Crystal & Case & Functional & Remark & Result \\
\hline
an O vacancy near the interface of SiO2 on the polar faces of Al0.25Ga0.75N & 4.4 Å into the amorphous SiO2 from interface 1, the metal face, (0001), of Al0.25Ga0.75N against SiO2, at a site bonded to 2 Si, Fermi level at the VBM of Al0.25Ga0.75N, against O2 molecules & HSE06 hybrid DFT & one site in one model; not checked against measurements & formation energy (charge 0) 5.35 eV \\
Ir(cyclo[CH$_{2}$CH$_{2}$CHCHCH$_{2}$CHCHCH])(C5H5) at Ir(100) & - & r2SCAN+rVV10//rev-vdW-DF2 & the same calculation in rev-vdW-DF2 missed its lab check; an adsorbate's ring lies on the surface, and has nearly left its metal & formation energy (against Ir(s), CH4(g) and H2(g)) 10.81 eV \\
molecule of O$_{2}$ occupying an interstice in an amorphous oxide of In and Zn in the atomic ratio 1:5 & at a site beside a void where it rests at charge 0 as a triplet O2 molecule, with O bonded to Zn at 2.33 Å, Zn at 2.38 Å, Zn at 2.41 Å, and O bonded to Zn at 2.23 Å, Zn at 2.45 Å, Fermi level at the conduction band minimum, against O2 gas & HISS & a learned potential made the glass; not checked against measurements, and a related check on crystals missed; without dispersion; one site in one model & formation energy (charge -1) 0.70 eV; formation energy (charge -2) 0.06 eV \\
AlH(dmap) adsorbed on Al/Cu-terminated η2-CuAl(001) (axes b < c < a) & dmap: 1-dimethylamino-2-propoxide & optB88-vdW//rev-vdW-DF2 & the same calculation in rev-vdW-DF2 missed its lab check & formation energy (against Al(s), CH4(g), H2O(g), NH3(g) and H2(g)) 1.19 eV \\
single Si vacancy in the near-interface region of Si$_{3}$N$_{4}$ on (111)-oriented Si & 7.0 Å into the Si from interface 1, at a site bonded to 4 Si, Fermi level at the VBM of Si, against Si & HSE06 hybrid DFT & one site in one model; a nearby site is lower; a lower state of another sort isn't counted; not converged with the cell's size; not checked against measurements & formation energy (charge -2) 6.02 eV \\
single Si vacancy in the near-interface region of SiO$_{2}$ on (111)-oriented Si & 3.8 Å into the Si from interface 2, at a site bonded to 4 Si, Fermi level at the VBM of Si, against Si & HISS & one site in one model; not checked against measurements & formation energy (charge -2) 7.10 eV \\
cyclo[C(CHCH2)CH(O)CHCHCH] adsorbed on Rh(100) & - & r2SCAN+rVV10//rev-vdW-DF2 & the same calculation in rev-vdW-DF2 missed its lab check & formation energy (against CH4(g), H2O(g) and H2(g)) 6.35 eV \\
fluorine interstitial (F_i) in low-density amorphous InGaZnO$_{4}$, density 4.75 g/cc & at a site where it rests at charge -1 as a fluoride ion, with F bonded to In at 2.10 Å, In at 2.23 Å, Fermi level at the conduction band minimum, against ½F2 & r2SCAN meta-GGA & a learned potential made the glass; not checked against measurements; one site in one model; includes a lasting rearrangement of the glass & formation energy (charge -1) -3.72 eV \\